DFT results

| Crystal | Space group | Method | BSE-calculated cross-section σ at the first peak of the phosphorus K-edge NEXAFS spectrum [Mb] |
|---|---|---|---|
| K2PdP2 | Cmcm | the Bethe-Salpeter equation for an X-ray absorption spectrum (on r2SCAN's bands) | 0.33 |